Simulation summary

- Li2Fe3(P2O7)2 (space group P21/c): r²SCAN+U P–O nearest-neighbor distance 1.51 Å, Li–O nearest-neighbor distance 1.99 Å, Fe–O nearest-neighbor distance 2.05 Å
- Y2O2(SO4) (space group C2/c): r2SCAN meta-GGA S–O nearest-neighbor distance 1.47 Å, Y–O nearest-neighbor distance 2.24 Å
- La2CrGa6 (space group Fm-3m): r2SCAN meta-GGA Cr–Ga nearest-neighbor distance 2.63 Å, La–Ga nearest-neighbor distance 3.23 Å
- Ba5Si3 (space group P4/ncc): r2SCAN meta-GGA dNN(Si–Si) 2.44 Å, Ba–Si nearest-neighbor distance 3.37 Å
- MgCuAl3 (space group Pnma): r2SCAN meta-GGA Cu–Al nearest-neighbor distance 2.41 Å, Mg–Cu nearest-neighbor distance 2.78 Å
- Li3Ni4Ge4 (space group I-43m): r2SCAN meta-GGA Ni–Ge nearest-neighbor distance 2.20 Å, Li–Ge nearest-neighbor distance 2.89 Å
- CsRbSeF6 (space group P3m1): r2SCAN meta-GGA Se–F nearest-neighbor distance 1.87 Å, Rb–F nearest-neighbor distance 2.97 Å, Cs–F nearest-neighbor distance 3.12 Å
- K3WO(SH)S3 (space group Pmn2_1): r²SCAN+rVV10 H–S nearest-neighbor distance 1.35 Å, W–O nearest-neighbor distance 1.75 Å, W–S nearest-neighbor distance 2.21 Å, K–O nearest-neighbor distance 2.69 Å
- Ta2VW5 (space group I4/mmm): r2SCAN meta-GGA Ta–W nearest-neighbor distance 2.75 Å, V–W nearest-neighbor distance 2.75 Å, dNN(W–W) 2.75 Å
- Cm(NO3)(OH)2 (space group P2_1): r²SCAN+rVV10 H–O nearest-neighbor distance 0.97 Å, N–O nearest-neighbor distance 1.22 Å, Cm–O nearest-neighbor distance 2.40 Å
- Rb3Tl2InI6 (space group C2/m): r²SCAN+rVV10 In–I nearest-neighbor distance 3.50 Å, Tl–I nearest-neighbor distance 3.51 Å, Rb–I nearest-neighbor distance 3.62 Å
- YIn2CrS6 (space group R3): r2SCAN meta-GGA Cr–S nearest-neighbor distance 2.41 Å, In–S nearest-neighbor distance 2.55 Å, Y–S nearest-neighbor distance 2.69 Å
- Ca2Cu3Ga4Si (space group P-4m2): r2SCAN meta-GGA Cu–Ga nearest-neighbor distance 2.41 Å, Ga–Si nearest-neighbor distance 2.51 Å, Ca–Cu nearest-neighbor distance 3.09 Å
- Pt5Ga2 (space group Pnma): r2SCAN meta-GGA Pt–Ga nearest-neighbor distance 2.54 Å
- ZrNi4Ga (space group F-43m): r2SCAN meta-GGA dNN(Ni–Ni) 2.37 Å, Ni–Ga nearest-neighbor distance 2.79 Å, Zr–Ni nearest-neighbor distance 2.79 Å
- C14H10Cl4FeO2S7 (space group P-1): r²SCAN+rVV10 H–C nearest-neighbor distance 1.08 Å, C–O nearest-neighbor distance 1.33 Å, dNN(C–C) 1.35 Å, C–S nearest-neighbor distance 1.66 Å, Fe–Cl nearest-neighbor distance 2.19 Å